Compound	Symmetry	Case	Theory	Result
CP2Ru2Sr2	C2/m, #12	-	r²SCAN	formation energy -0.82 eV/atom
platinum nickel silicide (Pt2NiSi3)	R3m, #160	biaxially strained by -2% in the (11-20) plane	HSE06	density of states within about 0.2 eV of the Fermi level 0.297 states/eV per atom; energy relative to the unstrained cell 6.835 meV/atom; mean in-plane stress, positive in tension -3.492 GPa